{"formula": "zinc-blende GaP", "sg": "F-43m", "case": "Y on Ga's site, charge 0", "xc": "r2SCAN meta-GGA", "q_Bader(P) averaged over 4 atoms 2.6 Å from the defect center [e]": -1.05, "q_Bader(Ga) averaged over 11 atoms 3.9 Å from the defect center [e]": 0.79, "q_Bader(P) averaged over 4 atoms 4.5 Å from the defect center [e]": -0.80, "Bader charge on a single Ga atom at 5.4 Å from the defect centre [e]": 0.80}
{"formula": "zinc blende InP", "sg": "F-43m", "case": "H_i–P_In complex, charge +1, atom: P with 3 P at 2.26 Å, part of the defect", "xc": "r2SCAN meta-GGA", "QTAIM atomic charge of P in the ground state [e]": 0.05, "change in P Bader charge relative to the perfect crystal [e]": 0.87}